Calculated properties

Al4Ga4Fe4Sc [No. 139] | r2SCAN meta-GGA | net magnetic moment: 0.6 μB per atom
HfMg2Sc2 [No. 139] | r2SCAN meta-GGA | volume: 23 Å³ per atom
SnPt2Y [No. 194] | r2SCAN meta-GGA | width of the hyperbolic range of photon energy: 0.00 eV | chroma C*: 13 | lightness L*: 70.9 | redness a*: 8 | yellowness b*: 10 | least plasma energy over polarisations: 3.13 eV
Er3CSe2 [No. 71] | r2SCAN meta-GGA | resistivity at 300 K: 76 μΩ cm
MgAl2O4 spinel [Fd-3m] | a photodiode's simulation (drift-diffusion, with HSE06's gap and AMSET on r2SCAN's bands) | bandwidth-efficiency product: 0.00 GHz | quantum efficiency at 193 nm: 0.00 %
wurtzite-stannite copper zinc silicon selenide | r2SCAN+rVV10 | largest acousto-optic figure of merit for longitudinal sound: 15.03 10⁻¹⁵ s³/kg | largest Brillouin figure n⁷p²/ρv: 136 10⁻⁹ m² s/kg | change of the mean refractive index with pressure: -4.00 10⁻³ per GPa | largest stress-optic coefficient: 28.18 per TPa
potassium tetrabromoindate [No. 52] | a calculation of effective masses (r2SCAN on HSE06's structure, without spin-orbit coupling) | distance from the electrons' edge to the other spin's: 0.00 eV | electrons' distance to the next band at their edge: 0.37 eV | holes' least distance to the next band, among the states near their edge: 0.00 eV | hole mass in the lightest direction: 2.35 mₑ | hole mass in the heaviest direction: 11.85 mₑ | distance from the holes' edge to the other spin's: 0.00 eV
SrPtIn4 [Cmcm], (021) surface | r2SCAN+rVV10 | work function: 3.3 eV
Sb8Se3 [No. 166] | r2SCAN+rVV10 | formation energy: -0.1 eV per atom
Cd3MgS4 [No. 215], carriers: holes, per-atom: 0.1 | DFT (PBEsol) | superconducting temperature with 0.1 holes per atom: 0.0 K | superconducting temperature by anisotropic theory with 0.1 holes per atom: 0.0 K | electron-phonon coupling λ with 0.1 holes per atom: 0.21 | logarithmic mean energy of the phonons that couple with 0.1 holes per atom: 10.0 meV
Cd2MgO3 [No. 36] | DD-r2SCANH with spin-orbit coupling | calculated band gap: 3.1 eV
HP-bismuth trioxide | r2SCAN with independent particles and HSE06's gap, where absorption reaches 1 per μm | photon energy at which absorption reaches 1 per μm: 2.90 eV